{"compound": "Cs2TiBr3I3", "space_group": "R3m, no. 160", "method": "SevenNet-l3i5 (machine-learned potential)", "C44 [GPa]": 3.05, "Poisson's ratio (Voigt–Reuss–Hill average)": 0.322, "longitudinal sound velocity v_l (polycrystalline) [km/s]": 1.669, "v_t (polycrystal) [km/s]": 0.855, "Debye temperature from elastic constants [K]": 81.98}
{"compound": "Ru5Co4Ni intermetallic", "space_group": "P4/mmm, no. 123", "method": "MACE-MPA-0 (machine-learned potential)", "remark": "without LO-TO splitting", "highest-frequency Γ mode without LO–TO splitting [cm^-1]": 212}
{"compound": "Cu2PbO2", "space_group": "C2/c", "method": "PBE", "electron effective mass m* [m0]": 0.43}
{"compound": "ScBiSe2Te", "space_group": "R3m, no. 160", "method": "PBE+D3(BJ)", "remark": "doubtful", "electron effective mass m* [m0]": 0.62}